First-principles data

Task: estimate the r2SCAN+rVV10 result for SnP2Se6 (space group R3).
Answer: energy offset between the first and second valence bands 0.13 eV